## diamond cubic Si in Fd-3m, C on Si's site next to Zn on Si's site, charge -1, Cs but nearly C3v symmetry, local vibrational mode: the highest of 3
HSE06 at r2SCAN's lattice results
harmonic frequency calculated in the 64-atom host supercell with one k-point: 659 cm-1

## amorphous SiO₂ surface carrying 4.1 × 10¹⁴ OH/cm², band of the O-H stretch of OH bonded to Si (one mode per cell) at the reacting site after the step O-H* + SiH3(NiPr2) → O-SiH3* + HNiPr2, 1.5 nm² supercell
r2SCAN+rVV10 results
remark: such values missed their lab check in r2SCAN+rVV10; one small patch, and a learned potential made the glass; the product may have lower forms
ν̃_harm: 3753 cm-1
anharmonic vibrational frequency in the Morse approximation: 3553 cm-1
harmonic frequency ω of the deuterated analog (D for H): 2734 cm-1